DFT results

Calculations on the CoSn(0001)/GeSe(100) interface with r2SCAN+rVV10 with HSE06 band edges (remark: this method failed a lab check: a barrier's change between two metals on one substrate) yield an n-type Schottky barrier of 0.521 eV and a p-type Schottky barrier of 0.811 eV. Calculations on Fm-3m ThP(100) on Fm-3m MgSe(100) with r2SCAN+rVV10 with HSE06 band edges (remark: this method failed a lab check: a barrier's change between two metals on one substrate) yield an n-type Schottky barrier of 0.174 eV and a p-type Schottky barrier of 2.36 eV. With r2SCAN+rVV10 with HSE06 band edges, we obtain for the hexagonal NbN(10-10)/IrP3(100) interface (remark: this method failed a lab check: a barrier's change between two metals on one substrate) an n-type Schottky barrier of 0.607 eV and a p-type Schottky barrier of 0.0886 eV. With r2SCAN+rVV10 with HSE06 band edges, we obtain for the Ag(110)/Lu2Sn2O7(110) interface (remark: this method failed a lab check: a barrier's change between two metals on one substrate) an n-type Schottky barrier of 1.41 eV and a p-type Schottky barrier of 3.04 eV. With r2SCAN+rVV10 with HSE06 band edges, we obtain for monolayer PdSe2 in contact with 1T-TaS2 (remark: this method failed a lab check: a barrier's change between two contacts, against spectra) an n-type Schottky barrier of 1.44 eV and a p-type Schottky barrier of 0.801 eV. With r2SCAN+rVV10 with HSE06 band edges, we obtain for the Pd(111)/SrSiO3(10-1) interface (remark: this method failed a lab check: a barrier's change between two metals on one substrate) an n-type Schottky barrier of 2.67 eV and a p-type Schottky barrier of 3.79 eV. Calculations on the Pd/Si(110) metal-semiconductor junction with r2SCAN with HSE06 band edges yield an n-type Schottky barrier of 0.584 eV and a p-type Schottky barrier of 0.535 eV. When Pd on Si is measured, the Schottky barrier for electrons is 0.81 eV (film, n-type, epitaxial metal layer) and the Schottky barrier for holes is 0.38 eV (p-type). With r2SCAN+rVV10 with HSE06 band edges, we obtain for P4/mmm TiAlN2(001) [rock salt (100)] on P2/c InNbO4(110) (remark: this method failed a lab check: a barrier's change between two metals on one substrate) an n-type Schottky barrier of 1.18 eV and a p-type Schottky barrier of 3.69 eV. Calculations on the hexagonal C(0001)/CdTe(110) interface with r2SCAN+rVV10 with HSE06 band edges (remark: this method failed a lab check: a barrier's change between two metals on one substrate) yield an n-type Schottky barrier of 0.431 eV and a p-type Schottky barrier of 0.860 eV. With r2SCAN+rVV10 with HSE06 band edges, we obtain for the PrMg2(111)/Cu2O(111) interface (remark: this method failed a lab check: a barrier's change between two metals on one substrate; 4f levels left out) an n-type Schottky barrier of 0.330 eV and a p-type Schottky barrier of 1.62 eV. Calculations on the Rh(110)/LaGaO3(001) interface with r2SCAN+rVV10 with HSE06 band edges (remark: this method failed a lab check: a barrier's change between two metals on one substrate) yield an n-type Schottky barrier of 2.42 eV and a p-type Schottky barrier of 3.08 eV. With r2SCAN+rVV10 with HSE06 band edges, we obtain for the TaN(10-11) (P-62m)/BaO2(001) interface (remark: this method failed a lab check: a barrier's change between two metals on one substrate) an n-type Schottky barrier of 2.83 eV and a p-type Schottky barrier of 1.03 eV. Calculations on the RuAl(110)/As2Te3(100) interface, lattice match 4 with r2SCAN+rVV10 with HSE06 band edges (remark: this method failed a lab check: a barrier's change between two metals on one substrate) yield an n-type Schottky barrier of 0.297 eV and a p-type Schottky barrier of 0.368 eV. Calculations on the cubic TaN(100)/Cu2GeSe3(010) interface with r2SCAN+rVV10 with HSE06 band edges (remark: this method failed a lab check: a barrier's change between two metals on one substrate) yield an n-type Schottky barrier of 0.0279 eV and a p-type Schottky barrier of 0.455 eV. With r2SCAN+rVV10 with HSE06 band edges, we obtain for the Ag(111)/GaAs(111)B interface, lattice match 3 (remark: this method failed a lab check: a barrier's change between two metals on one substrate) an n-type Schottky barrier of 0.761 eV and a p-type Schottky barrier of 0.545 eV. In experiments on Ag on GaAs, the Schottky barrier for electrons is 0.91 eV ((110) face, 300 K, n-type, CE surface, I-V) and the Schottky barrier for holes is 0.63 eV (thick diode, I-V). With r2SCAN+rVV10 with HSE06 band edges, we obtain for the α-W(110)/HfSiO4(101) interface (remark: this method failed a lab check: a barrier's change between two metals on one substrate) an n-type Schottky barrier of 3.01 eV and a p-type Schottky barrier of 4.28 eV. Calculations on the FePt(001)/CaWO4(001) interface with r2SCAN+rVV10 with HSE06 band edges (remark: this method failed a lab check: a barrier's change between two metals on one substrate) yield an n-type Schottky barrier of 1.16 eV and a p-type Schottky barrier of 4.42 eV. Calculations on the Os/BeTe(001) metal-semiconductor junction with r2SCAN with HSE06 band edges (remark: this method failed a lab check: a barrier's change between two contacts on one III–V crystal; this method failed a lab check: a barrier's change between two nitrides or other such compounds on Si or Ge) yield an n-type Schottky barrier of 2.20 eV and a p-type Schottky barrier of 0.203 eV. With r2SCAN+rVV10 with HSE06 band edges, we obtain for the IrO2(100)/rhombohedral BaTiO3(11-20) interface (remark: this method failed a lab check: a barrier's change between two metals on one substrate) an n-type Schottky barrier of 1.16 eV and a p-type Schottky barrier of 2.51 eV. With r2SCAN+rVV10 with HSE06 band edges, we obtain for the tetragonal MoO2(001)/AgCd2GaS4(100) interface (remark: this method failed a lab check: a barrier's change between two metals on one substrate) an n-type Schottky barrier of 0.248 eV and a p-type Schottky barrier of 1.98 eV. Calculations on monolayer MoSSe (S side down) on IrO2(110) with r2SCAN+rVV10 with HSE06 band edges (remark: this method failed a lab check: a barrier's change between two contacts, against spectra) yield an n-type Schottky barrier of 1.17 eV and a p-type Schottky barrier of 0.780 eV. Calculations on the Au(100)/CoCr2O4(100) interface with r2SCAN+rVV10 with HSE06 band edges (remark: this method failed a lab check: a barrier's change between two metals on one substrate) yield an n-type Schottky barrier of 1.98 eV and a p-type Schottky barrier of 1.87 eV. With r2SCAN+rVV10 with HSE06 band edges, we obtain for the SiTe2(0001)/BaNiO3(10-10) interface (remark: this method failed a lab check: a barrier's change between two metals on one substrate) an n-type Schottky barrier of 1.89 eV and a p-type Schottky barrier of 1.31 eV. With r2SCAN+rVV10 with HSE06 band edges, we obtain for Fm-3m Ag(100) on P-3m1 Nd2O2Se(0001) (remark: this method failed a lab check: a barrier's change between two metals on one substrate; 4f levels left out) an n-type Schottky barrier of 1.53 eV and a p-type Schottky barrier of 1.45 eV. Calculations on Fm-3m Rh(100) on Fm-3m MgO(100) with r2SCAN+rVV10 with HSE06 band edges (remark: this method failed a lab check: a barrier's change between two metals on one substrate) yield an n-type Schottky barrier of 3.73 eV and a p-type Schottky barrier of 2.97 eV. Calculations on the Al(110)/BaMgF4(010) interface, lattice match 2 with r2SCAN+rVV10 with HSE06 band edges (remark: this method failed a lab check: a barrier's change between two metals on one substrate) yield an n-type Schottky barrier of 2.14 eV and a p-type Schottky barrier of 7.32 eV. With r2SCAN+rVV10 with HSE06 band edges, we obtain for the CuSe2(010)/RbIO3(11-20) interface (remark: this method failed a lab check: a barrier's change between two metals on one substrate) an n-type Schottky barrier of 1.70 eV and a p-type Schottky barrier of 1.89 eV. Calculations on the Ni3P(101)/CaSb2O6(11-20) interface with r2SCAN+rVV10 with HSE06 band edges (remark: this method failed a lab check: a barrier's change between two metals on one substrate) yield an n-type Schottky barrier of 1.33 eV and a p-type Schottky barrier of 3.48 eV. With r2SCAN+rVV10 with HSE06 band edges, we obtain for P6/mmm LaZn5(0001) on Pnma GeSe(100) (remark: this method failed a lab check: a barrier's change between two metals on one substrate) an n-type Schottky barrier of 0.532 eV and a p-type Schottky barrier of 0.800 eV. With r2SCAN+rVV10 with HSE06 band edges, we obtain for the TaMoN(001)/Ca2Si(100) interface (remark: this method failed a lab check: a barrier's change between two metals on one substrate) an n-type Schottky barrier of 0.275 eV and a p-type Schottky barrier of 0.401 eV. Calculations on P6/mmm NbAu2(10-10) on P42/mmc PtS(112) with r2SCAN+rVV10 with HSE06 band edges (remark: this method failed a lab check: a barrier's change between two metals on one substrate) yield an n-type Schottky barrier of 0.651 eV and a p-type Schottky barrier of 0.916 eV. Calculations on the hexagonal C(0001)/Y6WO12(10-11) interface with r2SCAN+rVV10 with HSE06 band edges (remark: this method failed a lab check: a barrier's change between two metals on one substrate) yield an n-type Schottky barrier of 1.93 eV and a p-type Schottky barrier of 2.49 eV.